Computed values

With DFT (PBE), we obtain for GeInGaSe4 (I-4m2) an enthalpy of formation of -0.27 eV/atom.

Calculations on HfNbTiO₆ (Imm2) with MACE-MPA-0 (machine-learned potential) (remark: without LO-TO splitting) yield a highest phonon wavenumber at q = 0 (without LO–TO splitting) of 620 cm-1.